DFT results

Task: estimate the r2SCAN+rVV10 on rescaled r2SCAN geometries result for I bound to the Ta vacancy in TaC (#225) (I coordinated by 6 C) (remark: not checked against measurements; the small cell strains the interstitial, raising its energy).
Answer: interstitial I–vacancy binding energy without zero-point correction (positive = attractive) 7.56 eV and E_b(I–vacancy) for interstitial I (positive = bound, incl. r²SCAN ZPE) 7.57 eV